Computed values

RPBE gives a single Mo adatom on Co(0001) under 3% of biaxial compression a shortest interatomic distance to Co at the equilibrium adsorption site (lowest in energy) of 2.22 angstrom, a perpendicular height over the clean surface's highest atom, in the most favorable site of 1.69 angstrom, a net atomic charge from Bader analysis at the most stable site of 0.39 e, a size of the adatom's Hirshfeld spin moment at its lowest-energy binding site of 0.89 Bohr magnetons and a ΔE_hcp-fcc of -0.226 eV.
DFT (PBEsol) predicts that a single Mo adatom on one pseudomorphic layer of Co grown on Cu(100) (remark: the added element's arrangement is assumed) has a shortest interatomic distance to Co at the top of the lowest hopping barrier of 2.08 angstrom, an adatom z coordinate at the saddle point of the easiest hop, with the clean surface's topmost atom at z = 0 of 1.24 angstrom, a Bader charge at the saddle point of the lowest-barrier hop of 0.46 e and an unsigned Hirshfeld spin moment of the adatom in the transition state for the easiest hop of 0.63 Bohr magnetons.